Computed values

| formula | symmetry | system | functional | r_min(F–O), charge state q = +1 [Å] | r_min(F–Zn), charge state q = 0 [Å] | r_min(F–Zn), charge state q = -1 [Å] |
|---|---|---|---|---|---|---|
| wurtzite zinc monoxide | P63mc | F interstitial defect (F(i)) | DD-RSH-CAM | 1.43 | 1.93 | 1.99 |